Simulation summary

Task: estimate the mBEEF result for Hf3MgN4 (I4/mmm).
Answer: mean atomic volume 11 A^3/atom

Task: estimate the PET-OMat-S (machine-learned potential) result for Ca2Si3O8 (C2/m).
Answer: mean atomic volume 11 A^3/atom

Q: What does PET-MAD-S 1.6 (machine-learned potential) give for FrNa2Ag3Sb2 (R-3m)?
A: The mean atomic volume is 32 A^3/atom.

Q: What does MACE-MPA-0+D3(BJ) (machine-learned potential) give for SrNa2Se2 (P-3m1) ((11-20) in-plane biaxial strain of +1%)?
A: The mean atomic volume is 27 A^3/atom.